Task: estimate the r2SCAN+rVV10 result for K₃IrCl₇ (#8).
Answer: m*_DOS (electrons) 10 m_0, N_c at 300 K 7.9e+20 cm⁻³, ΔE to next CB (same spin) 2.13 eV, hole mass 4.7 m_0, hole DOS mass m_dh 4.4 m_0 and effective valence band density of states (300 K) 2.3e+20 cm⁻³